crystal  symmetry  system  method  result
CaMgB14  Imma  V(Mg), at the allowed chemical potentials that minimize its formation energy  r²SCAN with HSE06 band edges  formation energy with Fermi level at valence band top (charge +2) 0.64 eV; formation energy with Fermi level at valence band top (charge +1) 0.88 eV; formation energy with Fermi level at valence band top (charge 0) 1.61 eV; formation energy with Fermi level at valence band top (charge -1) 2.42 eV; formation energy with Fermi level at valence band top (charge -2) 3.75 eV
YF3 (yttrium fluoride)  P6_3/m  Zr(Y)  DFT-HSE06  transition level above valence band (-2/-3) 10.13 eV; transition level below conduction band (-2/-3) 0.30 eV